Within ωB97M-V//ωB97X-D3(BJ), the electron-induced heterolytic cleavage PO₂Br → POBr⁺ + O⁻ in the gas phase (remark: not checked against measurements) is found to have a thermodynamic threshold (T = 0 K) of 14.04 eV.
one Sn atom on free-standing monolayer 1T-HfS2 with two S vacancies, one in each face and as close as they can be was studied in RPBE on r2SCAN+rVV10 geometries (remark: not checked against measurements; may not be converged; assumes that the spin changes freely; leaving the opening costs more), where its through-sheet diffusion barrier from where the atom lands equals 1.14 eV.